Simulation summary

compound	system	method	remark	min. nonbonded d(Si···F), Si in adsorbate, F in surface [Å]	maximum change in Si–Si bond length upon adsorption [Å]	maximum change in Si–H bond length upon adsorption [Å]
Si₂H₆ adsorbed on fluorinated rutile SnO₂(110) with 4.7 terminal and 4.7 bridging F per nm²	molecular adsorbate, areal density 0.78 nm⁻²	r2SCAN+rVV10	the gap nearly closes, so it's sensitive to the cell and method; at best metastable, as a reacted form is lower in r2SCAN+rVV10	3.09	0.022	-0.005